| compound | space group | functional | result |
|---|---|---|---|
| intermetallic Nb5Cu | P4/mmm | PBEsol | bulk modulus K 182 GPa |
| intermetallic Ta2NbMo3 | R-3m | LDA | average volume per atom 16.8 Å³ per atom |
| cadmium indium hafnium oxide CdIn2HfO6 | R3 | rMS-RPBEl | formation energy per atom -1.85 eV/atom |
| BaZrRhAl | F-43m | B3LYP | average volume per atom 21.9 Å³ per atom |